adsorbate-free Ru(0001), band of the bend of CH bonded to two C and Ru (mixed with the C-C stretch of CH bonded to two C and Ru; the highest in wavenumber of 6 such; 2 modes per cell) at the reacting site after the step RuCp2 → C10H9Ru* + H* (RuCp2 dissociates at a C-H bond of a ring), lateral cell size 1.0 nm² by r2SCAN+rVV10 (remark: such values missed their lab check in r2SCAN+rVV10; the product may have lower forms) → harmonic band position averaged over modes with intensities as weights 1434 cm⁻¹, harmonic frequency ω of the deuterated analog (D for H) 1317 cm⁻¹
a-In–Ga–Zn–O with cation ratio In:Ga:Zn = 1:2:1, O atom (bonded to 3 In; 3.09 Å from the defect) at interstitial H (charge -1; as a hydroxyl; nearest metals Zn at 2.3 Å, Ga at 2.6 Å, In at 2.7 Å, In at 2.7 Å and In at 2.8 Å) by LAK on r2SCAN geometries (remark: such values missed their lab check; a learned potential made the glass; metals trap two of the electrons, and in HSE06 such forms are almost never as stable as charge +1; includes a lasting rearrangement of the glass) → electric quadrupole coupling constant C_Q of the O-17 nucleus 4.27 MHz